Calculated properties

Formula & Symmetry & System & Functional & Remark & net magnetic moment of the simulation cell (spin only) [μB] & Maximum local spin moment [μB] \\
\hline
Ge3Si3N8 & Pm & Al substituting for Si (site 2 of 3), 1 in 6 & DFT (LDA) & doubtful & 0.461 & 0.109 \\
Y$_2$TaNbO$_8$ & C2 & neutral niobium antisite on the yttrium site (site 2 of 2), supercell of 24 atoms & DFT (r2SCAN) & - & 2 & 1.409 \\
BaSi6N8O & Cm & Ga substituting for Si (next to 3 N and 1 O), 1 in 12 & DFT (LDA) & doubtful & 0.397 & 0.034 \\
AlN (aluminum nitride) & - & germanium at the aluminum position, substitution level 1/18 & DFT-PBEsol & - & 0.924 & 0.190 \\